First-principles data

Q: What does DFT (r2SCAN) give for Sr2Ag4TeS3 [Amm2] (remark: doubtful: the cell and its end members may not have kept one structure)?
A: The enthalpy of mixing ΔH_mix from the I4/mmm end members SrAg2Te2 and SrAg2S2 is 25.03 meV per atom.